a-InGaZnO4 at a low density of 5.24 g/cm³, In atom (bonded to 5 O; 3.56 Å from the defect) at interstitial H (charge -1; as H on metal; nearest metals Zn at 1.6 Å, Zn at 1.7 Å, Ga at 3.0 Å, In at 3.1 Å and Zn at 3.1 Å) by DFT (r2SCAN) (remark: such values missed their lab check, which had only other elements; a learned potential made the glass; usually not the lowest form at this charge; includes a lasting rearrangement of the glass) -> ¹¹⁵In nuclear quadrupole coupling constant (C_Q) 215 MHz, quadrupolar asymmetry 0.28